| compound | system | method | remark | shortest edge of the pseudocubic cell [Å] | middle edge of the pseudocubic cell [Å] | longest edge of the pseudocubic cell [Å] |
|---|---|---|---|---|---|---|
| orthorhombic antipolar ZrO2 (space group No. 61, Pbca) containing gallium on 6.25% of its cation sites and charge-balancing oxygen vacancies on 1.56% of its O sites | Zr30Ga2O63 SQS supercell, one configuration, matched to the polar phase's (111) plane at -1% biaxial strain, own lowest-energy orientation | r2SCAN | not checked against measurements | 5.019 | 5.077 | 5.236 |
| monoclinic P21/c Hf0.5Zr0.5O2 with 6.25% cation-site Pr doping and 1.56% of O sites vacant for charge compensation | fully relaxed, single Hf15Zr15Pr2O63 SQS | HSE06 | not checked against measurements | 5.176 | 5.215 | 5.345 |
| lanthanum and niobium co-doped ZrO2, antipolar orthorhombic phase (Pbca), at 6.25% and 6.25% of cation sites, respectively | Zr28La2Nb2O64 SQS supercell, one configuration, matched to the polar phase's (001) plane at 0% biaxial strain, own lowest-energy orientation | r2SCAN+rVV10 | not checked against measurements | 5.067 | 5.097 | 5.293 |
| Al-doped polar orthorhombic HfO2 (Pca2₁) with Al on 12.5% of cation sites and charge-compensating vacancies on 3.12% of O sites | Hf28Al4O62 SQS supercell, one configuration, matched to the polar phase's (001) plane at +2% biaxial strain, own lowest-energy orientation | r2SCAN+rVV10 | not checked against measurements; the best-oriented polar phase is strongly distorted | 4.932 | 5.073 | 5.353 |
| antipolar orthorhombic (Pbca) Hf0.5Zr0.5O2 with Mg on 3.12% of the cation sites and compensating vacancies on 1.56% of the O sites | clamped to the polar phase's (001) plane at +3% biaxial strain, in its own lowest orientation, one quasi-random Zr16Hf15MgO63 cell | PBEsol | not checked against measurements | 4.890 | 5.184 | 5.391 |